First-principles data

Within a learned potential, Cu2CdGeTeS3 [Cm] (pair: S Te) is found to have a cost of the cheapest exchange of two atoms by a learned potential, in cells that it relaxed and DFT didn't of -0.02 eV and a height of the lowest other order in the smallest cells, or in any if it lies clearly below the crystal, by a learned potential, in cells that it relaxed and DFT didn't of -5 meV per atom.